NdTiTe3 in C2/m was studied in HSE06+D3, where its ρ equals 6.98 g/cc. Within r2SCAN+rVV10, MgIrAs2Se6 in P21 is found to have a ρ of 6.09 g/cc, a formation energy with respect to competing phases of 128 meV/atom and a cohesive energy of 3.57 eV atom⁻¹.